r²SCAN gives Na2SnBi (P4/mmm, no. 123) (element: Na) an average screening-induced shift of the sodium 1s level of 0.56 eV.